formula; space group; case; functional; result
Mg₃P₂(112̄0) surface; P3̄m1, trigonal; 10.3 Å thick film; DFT-PBE; ionization potential 4.4 eV
B4P3N; P63mc; -; HSE06@PBE; calculated VBM–CBM gap 1.5 eV